{"formula": "Cu10In4Ga5AlS20", "sg": "I-4", "case": "carriers: electrons", "xc": "HSE", "electron mass in HSE06, in the lightest direction [mₑ]": 0.20, "electron mass in HSE06, in the heaviest direction [mₑ]": 0.21, "assured density-of-states mass of the electrons in HSE06 [mₑ]": 0.19, "complexity factor of the electrons in HSE06": 0.9, "assured complexity factor of the electrons in HSE06": 0.9, "least vertical distance from the electrons' band to the next, near its edge, in HSE06 [eV]": 1.25}